Computed values

Calculations on Nb$_7$Te$_{12}$ (space group C2/m, no. 12) with r2SCAN+rVV10 yield a mean Bader basin volume (Nb) of 16.2 Å³ and a mean Bader basin volume (Te) of 32.3 Å³.

With DFT-r2SCAN, we obtain for Ca2LaY (space group P4mm) a mean Bader charge (Ca) of 0.71 e, a mean Bader charge (La) of -0.47 e and a mean Bader charge (Y) of -0.81 e.